First-principles data

HfSnTi2O8 (P2, monoclinic) / PET-OMat-S (machine-learned potential) / volume 13.0 Å³/atom
InGa3Al2N6 (Pm, monoclinic), -1% uniaxial strain along [010] / DFT (PBEsol) / volume 11.6 Å³/atom
SnZnSSe (P4/mmm, tetragonal) / DFT (PBEsol) / volume 21.0 Å³/atom
MnCoB2 (Pmn21), +1% uniaxial strain along [100] / PET-OMat-S (machine-learned potential) / volume 8.1 Å³/atom